DFT results

compound & case & functional & remark & result \\
\hline
gas-phase dissociation TiCl(OMe)2 → TiCl(OMe) + OCH3 & - & CCSD(T)//ωB97X-D3(BJ) & not checked against measurements & dissociation energy at 0 K 4.82 eV \\
pristine W(110) against hydroxylated m-ZrO$_2$($\bar{1}$11) carrying 4.5 μ-OH per nm² & initial uptake of tetrakis(dimethylamido)hafnium after the inhibitor 3-hexyne (100 Pa; a layer with a one-molecule gap in each cell wherever it stays), precursor partial pressure 10 Pa & transition-state theory on rev-vdW-DF2//r²SCAN+rVV10 (no better than guessing on published processes) & this method missed its lab check on sticking probabilities; first steps on ideal surfaces, not a film's selectivity; this approach missed its lab check on selectivity; uptake on W(110) is rough; uptake on ZrO2 is rough & base-10 logarithm of the uptake rate on W(110) relative to ZrO$_2$ at 150 °C -10.4; base-10 logarithm of the uptake rate on W(110) relative to ZrO$_2$ at 250 °C -10.5; base-10 logarithm of the uptake rate on W(110) relative to ZrO$_2$ at 350 °C -10.5 \\